DFT results

Within LAK with a full core hole on r²SCAN geometries, an O atom (neighbours Ga at 1.83 Å (which has 4 O), Ga at 1.90 Å (3 O), Zn at 1.99 Å (4 O); 3.01 Å from the defect) at an O vacancy (charge 0; the missing O was bonded to 2 Ga and 1 Zn; nearest metals Ga at 1.6 Å, Ga at 1.8 Å, Zn at 2.5 Å, Ga at 3.0 Å and Ga at 3.3 Å) in non-crystalline Ga-Zn oxide of metal composition Ga:Zn = 5:1 (broadening of 1 eV, energy axis shifted so the ZnO peak matches experiment) (remark: not checked against measurements; a learned potential made the glass) is found to have an oxygen K-edge photoabsorption cross section at peak 1 of 3 of 1.11 Mb, an O K-edge XAS intensity at the top of peak 2 of 3 (as a cross section) of 0.60 Mb and a peak absorption cross section σ_peak at the oxygen K edge (3rd peak out of 3) of 0.54 Mb.

Within r²SCAN with half a core hole, an O atom (neighbours Ga at 1.84 Å (which has 4 O), In at 2.07 Å (5 O), In at 2.15 Å (5 O)) in amorphous InGaZnO4 of low density (5.53 g/cm³) (defect-free, quenched sample 6, 1 eV broadening, energy scale calibrated to ZnO's measured peak) (remark: not checked against measurements; a learned potential made the glass) is found to have an oxygen K-edge photoabsorption cross section at peak 1 of 3 of 0.96 Mb, an O K-edge XAS intensity at the top of peak 2 of 3 (as a cross section) of 1.07 Mb and a peak absorption cross section σ_peak at the oxygen K edge (3rd peak out of 3) of 0.50 Mb.

Within r²SCAN with a full core hole, an O atom (neighbours Ga at 1.90 Å (which has 4 O), Zn at 2.02 Å (4 O), In at 2.10 Å (5 O), Zn at 2.41 Å (5 O); 2.47 Å from the defect) at an O vacancy (charge 0; the missing O was bonded to 1 In, 1 Ga and 2 Zn; nearest metals Zn at 1.6 Å, Zn at 1.7 Å, In at 2.2 Å, Ga at 2.4 Å and Zn at 2.8 Å) in amorphous 1:3:6 indium-gallium-zinc oxide (broadening of 1 eV, energy axis shifted so the ZnO peak matches experiment) (remark: not checked against measurements; a learned potential made the glass) is found to have an oxygen K-edge photoabsorption cross section at peak 1 of 2 of 0.89 Mb and an O K-edge XAS intensity at the top of peak 2 of 2 (as a cross section) of 0.73 Mb.

An O atom (neighbours Ga at 1.87 Å (which has 5 O), Ga at 1.88 Å (4 O), In at 2.14 Å (6 O)) in non-crystalline In-Ga oxide of metal composition In:Ga = 1:2 (defect-free, melt-quenched sample 2, broadened by 1 eV, energy scale aligned to the experimental peak of ZnO) was studied in r²SCAN with a full core hole (remark: not checked against measurements; a learned potential made the glass), where its oxygen K-edge photoabsorption cross section at peak 1 of 3 equals 1.13 Mb, its O K-edge XAS intensity at the top of peak 2 of 3 (as a cross section) equals 1.12 Mb and its peak absorption cross section σ_peak at the oxygen K edge (3rd peak out of 3) equals 0.49 Mb.

Within r²SCAN with half a core hole, an O atom (neighbours In at 2.06 Å (which has 5 O), In at 2.10 Å (5 O), In at 2.15 Å (6 O)) in non-crystalline In-Zn oxide of metal composition In:Zn = 5:1 (defect-free, melt-quenched sample 3, broadened by 1 eV, energy scale aligned to the experimental peak of ZnO) (remark: not checked against measurements; a learned potential made the glass) is found to have an oxygen K-edge photoabsorption cross section at peak 1 of 3 of 0.88 Mb, an O K-edge XAS intensity at the top of peak 2 of 3 (as a cross section) of 0.83 Mb and a peak absorption cross section σ_peak at the oxygen K edge (3rd peak out of 3) of 0.88 Mb.

Within r²SCAN with a full core hole, an O atom (neighbours In at 2.09 Å (which has 5 O), In at 2.15 Å (6 O), In at 2.18 Å (5 O), In at 2.31 Å (6 O); 2.48 Å from the defect) at an O vacancy (charge +2; the missing O was bonded to 4 In; nearest metals In at 2.1 Å, In at 2.3 Å, In at 2.5 Å, In at 2.6 Å and In at 3.3 Å) in non-crystalline In-Zn oxide of metal composition In:Zn = 2:1 (broadening of 1 eV, energy axis shifted so the ZnO peak matches experiment) (remark: not checked against measurements; a learned potential made the glass) is found to have an oxygen K-edge photoabsorption cross section at peak 1 of 3 of 0.94 Mb, an O K-edge XAS intensity at the top of peak 2 of 3 (as a cross section) of 0.64 Mb and a peak absorption cross section σ_peak at the oxygen K edge (3rd peak out of 3) of 0.84 Mb.

Within r²SCAN with a full core hole, an O atom (of a hydroxyl; neighbours Ga at 1.89 Å (which has 5 O), Zn at 1.95 Å (4 O); H at 0.968 Å; 0.97 Å from the defect) at interstitial H (charge +1; as a hydroxyl; nearest metals Zn at 2.4 Å, Ga at 2.4 Å, Ga at 2.6 Å, Zn at 2.6 Å and Ga at 2.8 Å) in non-crystalline Ga-Zn oxide of metal composition Ga:Zn = 2:1 (broadening of 1 eV, energy axis shifted so the ZnO peak matches experiment) (remark: not checked against measurements; a learned potential made the glass; includes a lasting rearrangement of the glass) is found to have an oxygen K-edge photoabsorption cross section at peak 1 of 2 of 1.42 Mb and an O K-edge XAS intensity at the top of peak 2 of 2 (as a cross section) of 0.57 Mb.

An O atom (neighbours In at 2.07 Å (which has 5 O), In at 2.10 Å (6 O), In at 2.10 Å (5 O)) in amorphous 3:1:1 indium-gallium-zinc oxide (defect-free, melt-quenched sample 5, broadened by 1 eV, energy scale aligned to the experimental peak of ZnO) was studied in r²SCAN with half a core hole (remark: not checked against measurements; a learned potential made the glass), where its oxygen K-edge photoabsorption cross section at peak 1 of 6 equals 0.70 Mb, its O K-edge XAS intensity at the top of peak 2 of 6 (as a cross section) equals 0.85 Mb, its peak absorption cross section σ_peak at the oxygen K edge (3rd peak out of 6) equals 0.85 Mb, its O K-edge XAS peak cross-section (peak 4 of 6) equals 0.85 Mb, its O K-edge XAS peak cross-section (peak 5 of 6) equals 0.51 Mb and its O K-edge XAS peak cross-section (peak 6 of 6) equals 0.43 Mb.